DFT results

Within r²SCAN, Y2Si (P-62m) is found to have a shear modulus of 45.4 GPa, a Young's modulus of 112 GPa, a Poisson ratio of 0.23, a density of 4.48 g/cm³, a hydrostatic bulk modulus of 69.9 GPa and a universal anisotropy index of 0.20.
Within r²SCAN, ZrAl2Ge (I4/mmm) is found to have a shear modulus of 71.9 GPa, a Young's modulus of 178 GPa, a Poisson ratio of 0.24, a density of 5.23 g/cm³, a hydrostatic bulk modulus of 113 GPa and a universal anisotropy index of 0.68.
Within r²SCAN, Ni3Sc4Si (Pmm2) is found to have a shear modulus of 28.7 GPa, a Young's modulus of 78.7 GPa, a Poisson ratio of 0.37, a density of 4.72 g/cm³, a hydrostatic bulk modulus of 96.2 GPa and a universal anisotropy index of 1.6.
Within r2SCAN+U, Mo2MnBaO8 (R-3) is found to have a shear modulus of 23.7 GPa, a Young's modulus of 61.0 GPa, a Poisson ratio of 0.29, a density of 4.79 g/cm³, a hydrostatic bulk modulus of 46.5 GPa and a universal anisotropy index of 1.8.
Within r²SCAN, BaPt6B4 (P-3m1) is found to have a shear modulus of 40.4 GPa, a Young's modulus of 113 GPa, a Poisson ratio of 0.39, a density of 12.7 g/cm³, a hydrostatic bulk modulus of 174 GPa and a universal anisotropy index of 2.6.
Within r2SCAN+U, Sc2V2O7 (P-1) is found to have a shear modulus of 54.4 GPa, a Young's modulus of 146 GPa, a Poisson ratio of 0.34, a density of 3.60 g/cm³, a hydrostatic bulk modulus of 150 GPa and a universal anisotropy index of 0.50.
MnAgZn2 (P4/mmm) was studied in r²SCAN, where its shear modulus equals 38.4 GPa, its Young's modulus equals 102 GPa, its Poisson ratio equals 0.33, its density equals 8.14 g/cm³, its hydrostatic bulk modulus equals 101 GPa and its universal anisotropy index equals 2.4.
SrYSi4N7 (P63mc) was studied in r²SCAN, where its shear modulus equals 112 GPa, its Young's modulus equals 280 GPa, its Poisson ratio equals 0.25, its density equals 4.18 g/cm³, its hydrostatic bulk modulus equals 185 GPa and its universal anisotropy index equals 0.01.
CaLaPdAu (F-43m) was studied in r²SCAN, where its shear modulus equals 23.0 GPa, its Young's modulus equals 61.9 GPa, its Poisson ratio equals 0.35, its density equals 8.26 g/cm³, its hydrostatic bulk modulus equals 68.4 GPa and its universal anisotropy index equals 0.04.
Within r²SCAN, CoRbC4O4 (C2/c) is found to have a shear modulus of 3.9 GPa, a Young's modulus of 10.3 GPa, a Poisson ratio of 0.34, a density of 2.24 g/cm³, a hydrostatic bulk modulus of 10.3 GPa and a universal anisotropy index of 1.0.
Within r²SCAN, InMnTl2O6 (P1) is found to have a shear modulus of 54.2 GPa, a Young's modulus of 144 GPa, a Poisson ratio of 0.33, a density of 8.87 g/cm³, a hydrostatic bulk modulus of 129 GPa and a universal anisotropy index of 0.49.
AuY6Se3S2 (C2/m) was studied in r²SCAN, where its shear modulus equals 45.7 GPa, its Young's modulus equals 114 GPa, its Poisson ratio equals 0.25, its density equals 6.07 g/cm³, its hydrostatic bulk modulus equals 77.1 GPa and its universal anisotropy index equals 0.98.
Zr6ON2 (Pnnm) was studied in r²SCAN, where its shear modulus equals 92.9 GPa, its Young's modulus equals 234 GPa, its Poisson ratio equals 0.26, its density equals 6.77 g/cm³, its hydrostatic bulk modulus equals 164 GPa and its universal anisotropy index equals 0.07.
Within r²SCAN, In3Cu8Mg (R3m) is found to have a shear modulus of 49.4 GPa, a Young's modulus of 130 GPa, a Poisson ratio of 0.31, a density of 8.42 g/cm³, a hydrostatic bulk modulus of 117 GPa and a universal anisotropy index of 0.17.
Within r²SCAN, Pt4CoLa7 (Cm) is found to have a shear modulus of 14.5 GPa, a Young's modulus of 40.1 GPa, a Poisson ratio of 0.38, a density of 8.71 g/cm³, a hydrostatic bulk modulus of 54.3 GPa and a universal anisotropy index of 1.2.
ZnNi4Sc3 (R-3m) was studied in r²SCAN, where its shear modulus equals 37.6 GPa, its Young's modulus equals 102 GPa, its Poisson ratio equals 0.36, its density equals 6.23 g/cm³, its hydrostatic bulk modulus equals 124 GPa and its universal anisotropy index equals 0.52.